Crystal	Case	Theory	Remark	Core-level W 4f7/2 binding energy (from the Fermi level, calibrated to one measured line) [eV]	Core-level W 4f7/2 binding-energy shift (relative to the substrate's own line) [eV]	Initial-state part of the W 4f7/2 shift (relative to the substrate's own line) [eV]	Final-state (screening) part of the W 4f7/2 shift (relative to the substrate's own line) [eV]
W(110) (clean surface)	surface W atom (bonded to 10 W, and to 2 C and W of the adsorbate; 0.1 Å above the adsorbate-free surface's top heavy atom) beside intact adsorbed W(CO)6, adsorption density 0.88 nm⁻²	r2SCAN ΔSCF on r2SCAN+rVV10 geometries	its lab check passed, but had no case like this; partly dissociated, with a bond stretched by over 18%; at best metastable, as a reacted form is lower	31.45	0.06	0.15	-0.09